Calculated properties

crystal; system; theory; remark; highest harmonic vibrational frequency of the defect atoms (host fixed) [cm⁻¹]; net Bader charge of that chlorine atom [e]
chlorine substituting for oxygen in amorphous InGaZnO4 generated with a cooling rate of 3 K/ps; charge -1, as a chloride ion, with two electrons trapped near it, with Cl bonded to Zn at 2.30 Å, Zn at 2.51 Å, In at 2.69 Å; r2SCAN; "a learned potential made the glass; the ion has left its site, so it's more like an interstitial near a neutral vacancy"; 266; -0.66